Computed values

Compound	Space group	System	Functional	m_e* [m_0]	lab value
boron nitride	P6̄m2	under biaxial strain of -4.5% in the (0001) plane	DFT (LDA)	0.73	-
SiGeO4	Cmmm	-	MS2	0.33	-
SrAlGeH	P3m1	-	DFT-PBEsol	0.22	-
Sn3SiO8	Immm	-	SCAN	0.25	-
ZB indium monophosphide	-	-	DFT (LDA)	0.05	electron mass 0.078 m_e (Γ valley)
CdInAlO4	R3m	-	DFT-r2SCAN	0.26	-
AlB₂N₃	I4̄m2	under biaxial strain of -0.5% in the (100) plane	DFT-PBEsol	0.42	-
ordered Na₀.₂₅Li₁.₇₅Se	P4̄3m	-	DFT-PBEsol	0.39	-